When NiPdAl2 (P4/mmm) is calculated with DFT (r2SCAN), the minimum Ni–Al interatomic distance is 2.57 Å and the minimum Pd–Al interatomic distance is 2.57 Å.